Simulation summary

compound, space group, case, functional, absolute Seebeck coefficient S(T = 900 K) at doping level N = 1e+18 cm⁻³ [uV/K], absolute Seebeck coefficient S(T = 900 K) at doping level N = 1e+19 cm⁻³ [uV/K], absolute Seebeck coefficient S(T = 900 K) at doping level N = 1e+20 cm⁻³ [uV/K], absolute Seebeck coefficient S(T = 900 K) at doping level N = 1e+21 cm⁻³ [uV/K]
hexagonal CuLuO2, P63/mmc, hole-type charge carriers, HSE06 + spin-orbit coupling, 868, 670, 472, 272